compound & symmetry & system & theory & remark & result & expt. \\
\hline
CsRbCd₂Sb₂ & P4mm & - & DFT-PBEsol & - & average volume per atom 34.4 Å³/atom & - \\
MgGa₂Se₄ (magnesium gallium selenide) & Fd-3m & - & MACE-MPA-0 (machine-learned potential) & - & average volume per atom 23.3 Å³/atom & - \\
NaLiMgTe2 & P3m1 & - & PET-MAD-S 1.6 (machine-learned potential) & - & average volume per atom 28.0 Å³/atom & - \\
VPd2 & Immm & - & PET-OMAD-S (machine-learned potential) & - & lowest ω_opt(Γ) (< 0 if imaginary) 138.1 cm^-1 & - \\
TiWAlC & P-3m1 & - & PET-MAD-S 1.6 (machine-learned potential) & - & bulk modulus K 156 GPa & - \\
Cs₆OSe₂ & P-3m1 & - & DFT-r2SCAN & - & average volume per atom 38.7 Å³/atom & - \\
InGaSbAs & P4/nmm & - & DFT-PBEsol & - & formation energy 0.00 eV per atom & - \\
AlInO2 & I4mm & -2% uniaxial strain along [110] & DFT-r2SCAN & - & unit cell dimension a 3.599 Å; c lattice constant 9.139 Å; calculated density 4.877 g/cm3; mean NN distance 1.968 Å; shortest Al–X distance (X in the first shell) 1.884 Å; first-shell Al bond distance (max.) 1.884 Å & - \\
ZnSiN₂ (zinc silicon nitride) & R3m & - & optB88-vdW & - & hole effective mass (harmonic mean over directions) 0.587 m0; G_VRH 86.55 GPa; polycrystalline Young's modulus (Hill) 221.6 GPa; elastic constant C11 303.2 GPa; elastic constant C12 108.4 GPa & - \\
Ir2CoNi & C2/m & -0.75% uniaxial strain along [100] & DFT-PBEsol & - & DOS within ~0.2 eV of EF 1.363 states/eV per atom; average electron speed at the Fermi level 3.281 10⁵ m/s; spin polarization near the Fermi level -13.27 %; maximum spin magnetic moment on a single atom 1.496 Bohr magnetons; strain energy per atom 0.985 meV per atom; axial stress under uniaxial loading (tensile positive) -3.465 GPa & - \\
CsAuHgTe₂ & Cmme & - & DFT-PBEsol & - & average volume per atom 35.9 Å³/atom & - \\
KNaZn₂P₂ & P4mm & - & B3PW91 & - & computed band gap 1.92 eV & - \\
CaRe2O8 & P-3m1 & - & r²SCAN+D3(BJ) & - & average volume per atom 15.8 Å³/atom & - \\
ordered Ba₀.₂₅Sr₀.₇₅O & Pm-3m & -2% biaxial strain in the (001) plane & DFT-r2SCAN & - & computed band gap 2.72 eV & - \\
SiC (silicon carbide) & Imm2 & +0.8% biaxial strain in the (100) plane & GW (G0W0@r²SCAN) & - & computed Eg^dir 2.531 eV & unstrained SiC (cubic, F-43m): smallest direct gap = 6.0 eV (300 K) \\
CrSi₂ (chromium disilicide) & Fddd & +1% biaxial strain in the (001) plane & DFT-HSE06 & - & computed Eg^dir 1.086 eV; strain energy per atom 2.568 meV per atom; mean in-plane stress σ∥ (positive = tensile) 3.480 GPa & unstrained CrSi2 (P6222): smallest direct gap = 0.67 eV (optical absorption) \\
Rb₂KInIBr₃ & Pm & - & DFT-r2SCAN & - & average volume per atom 41.0 Å³/atom & - \\
SiAs & I4mm & on the lattice of GeAs & GAM & without LO-TO splitting & highest-frequency Γ mode without LO–TO splitting 306 cm^-1 & - \\
GaAlNP & P3m1 & +4.5% uniaxial strain along [0001] & DFT-HSE06 & - & computed band gap 0.00 eV & - \\
BaMgAsH & P3m1 & - & DFT-PBEsol & - & average volume per atom 21.5 Å³/atom & - \\
ordered Al₀.₇₅In₀.₂₅As & P-43m & - & DFT-PBEsol & - & average volume per atom 24.0 Å³/atom & - \\
AgAuSn₈ & C222 & - & DFT-r2SCAN & - & average volume per atom 25.6 Å³/atom & - \\
La2Rh2Ag & P2/m & -1.2% biaxial strain in the (001) plane & r²SCAN+SOC & - & DOS within ~0.2 eV of EF 0.508 states/eV per atom & - \\
ZrTa₃Si₄Te₄ & I4mm & - & DFT (LDA) & - & formation energy -0.53 eV per atom & - \\
BaCo₂Ge₂ & I4/mmm & on the lattice of CaCo2Ge2 & MACE-MPA-0 (machine-learned potential) & - & lowest ω_opt(Γ) (< 0 if imaginary) 130.7 cm^-1 & - \\
Sc₃AlO & Pmmm & on the lattice of Sc3InO & DFT-HSE06 & - & DOS within ~0.2 eV of EF 0.418 states/eV per atom & - \\
W₃MoSe₂Te₆ & P3m1 & +2.4% uniaxial strain along [1-100] & r²SCANh & - & computed band gap 0.52 eV & - \\
Ti₄N & Pm-3m & - & TM & - & formation energy -0.79 eV per atom & - \\
Sr₂CaPbTe₄ & P2/m & +0.5% uniaxial strain along [001] & BEEF-vdW & - & average volume per atom 37.2 Å³/atom & - \\
Be₃Cd₃S₅Se & P3m1 & - & DFT-r2SCAN & - & effective mass of electrons 0.31 m0 & - \\
RuAl₃ & Cmcm & - & BLYP & - & computed band gap 0.00 eV & - \\
Mo₄InB₂P & P-6m2 & - & MACE-MPA-0 (machine-learned potential) & - & elastic constant C44 84.83 GPa; Poisson's ratio (Voigt–Reuss–Hill average) 0.278; longitudinal acoustic velocity (polycrystalline average) 5.909 km s⁻¹; aggregate shear-wave velocity VS 3.276 km s⁻¹; ΘD (elastic) 452.1 K & - \\